First-principles data

CaYCuSe3 [Cmcm]; r²SCAN; me* 0.71 m0